DFT results

| Crystal | Case | Functional | Remark | Result |
|---|---|---|---|---|
| W (110), bare | reaction MoCp2H2 → MoH(C5H5)2* + H* (MoCp2H2 = bis(cyclopentadienyl)dihydridomolybdenum) at a full inhibitor layer of aniline (bound by aniline → C6H6N* + ½ H2; 2.7 per nm²), 1.48 nm² cell, gas at 10 Pa | transition-state theory on rev-vdW-DF2//r²SCAN+rVV10 | not checked against measurements; a higher saddle may lie on the way; a spectator ligand has slipped on or left its metal; assumes that the H is carried off; from a constrained structure, not a true saddle; other bonds change too; the inhibitors move aside, over an unknown barrier; the top may be a constrained point on the way into the layer; with estimated vibrations | common logarithm of the net per-site reaction rate in s⁻¹ at 150 °C, competition from other reactions ignored -6.1; common logarithm of the net per-site reaction rate in s⁻¹ at 250 °C, competition from other reactions ignored -5.2; common logarithm of the net per-site reaction rate in s⁻¹ at 350 °C, competition from other reactions ignored -4.5 |
| bare TiN(100) surface | reaction MoCl5 → MoCl4* + Cl* at a full inhibitor layer of isopropanol (bound by iPrOH → C3H7O* + ½ H2; 5.0 per nm²), 1.78 nm² cell, gas at 10 Pa | transition-state theory on rev-vdW-DF2//r²SCAN+rVV10 | not checked against measurements; a product has no bond to the surface, and might desorb; each molecule is taken to wait as the bound ion; from a constrained structure, not a true saddle; with estimated vibrations | log kb (base 10, backward reaction, s⁻¹) at 400 °C 8.9 |
| OH-terminated amorphous HfO₂ (6.7 OH nm⁻²) | reaction O-H* + Hf(NMe2)4 → O-Hf(NMe2)3* + HNMe2 (Hf(NMe2)4 = tetrakis(dimethylamido)hafnium) at a full inhibitor layer of phenylphosphonic acid (bound by PhPO3H2 + OH* → PC6H5O3* + H* + H2O; 3.3 per nm²), 1.19 nm² cell | ωB97M-V//r²SCAN+rVV10 | not checked against measurements; a lower path may exist; one patch of a glass that a learned potential made | ETS relative to the separated reactants 1.44 eV; activation barrier from the adsorbed state 2.62 eV; change in transition-state energy due to the inhibitor (inhibited − uninhibited, most favorable site on each) 3.57 eV |
| Cu (111), bare | reaction [C8H17O3P]H* + Hf(NMe2)4 → [C8H17O3P]Hf(NMe2)3* + HNMe2 (Hf(NMe2)4 = tetrakis(dimethylamido)hafnium) at a full inhibitor layer of octylphosphonic acid (bound by OctPO3H2 → PC8H18O3* + ½ H2; 5.4 per nm²), 1.48 nm² cell, gas at 10 Pa | transition-state theory on rev-vdW-DF2//r²SCAN+rVV10 | not checked against measurements; from a constrained structure, not a true saddle; the final products' energy is unknown; with estimated vibrations | common logarithm of the net per-site reaction rate in s⁻¹ at 150 °C, competition from other reactions ignored -116.9; common logarithm of the net per-site reaction rate in s⁻¹ at 250 °C, competition from other reactions ignored -95.6; common logarithm of the net per-site reaction rate in s⁻¹ at 350 °C, competition from other reactions ignored -81.1 |